Computed values

formula, symmetry, theory, remark, calculated electronic band gap [eV], experiment
sodium lithium zinc phosphide (NaLi₂Zn₃P₃), "R3m, #160", r2SCAN, -, 1.6, -
Li₄Si₃O₈, "P4̄, #81", r2SCAN, -, 5.9, -
lithium tin sulfide (Li₄SnS₄), "I4̄2m, #121", HSE06, -, 3.9, "Li4SnS4 (orthorhombic, Pnma): band gap 3.54 eV"
BaHf2O5, I4/mcm, DD-r2SCANH with spin-orbit coupling, -, 5.0, -
cobalt sulfide (Co₅S₈), "F4̄3m, #216", r2SCAN, -, 0.0, -
barium dysprosium gallium oxide (Ba₁₈Dy₇Ga₅O₃₆), "P321, #150", HSE06, 4f levels left out, 4.7, -
lithium calcium titanium oxide (Li₂CaTiO₄), "Pmn2₁, #31", r2SCAN+U, -, 5.3, -
HgPdF4, I4/mcm, DD-r2SCANH with spin-orbit coupling, -, 3.5, -
Na3OCl, Pm-3m, HSE06, -, 3.6, -
lithium hafnium iodide (Li₂HfI₆), "P312, #149", HSE06, -, 2.8, -
ordered Mg₀.₈Cd₀.₂Te, "R3m, #160", HSE06, -, 2.5, -
K4CdAs2, R-3m, HSE06, -, 1.3, -
titanium beryllium germanide (Ti₂BeGe₂), "P4/mbm, #127", r2SCAN, -, 0.0, -
Lu5IrPb2, I4/mcm, r2SCAN, -, 0.0, -
V2SbO6, P42/mnm, r2SCAN+U, -, 0.4, -
sodium platinum hydride (Na₆Pt₃H₁₀), "I4/mmm, #139", HSE06, -, 2.2, -
In2AlRhS6, R3, r2SCANh, -, 2.2, -
Ca3Mg3N4, P3m1, HSE06, -, 2.2, -
Mg₃Au₂In₃Ga intermetallic, "I4mm, #107", PBE, -, 0.0, -
calcium titanium fluoride (CaTiF₆), "Fm3̄m, #225", HSE06, -, 7.1, -
CdBiO₂Cl, "P2₁/m, #11", r2SCAN, -, 3.2, -
calcium zinc arsenide (CaZn₂As₂), "P3̄m1, #164", HSE06, -, 1.2, -
KLa2NbO6, P21/c, HSE06, -, 5.2, -
rutile-type PdF₂, "P4₂/mnm, #136", r2SCAN, -, 1.4, -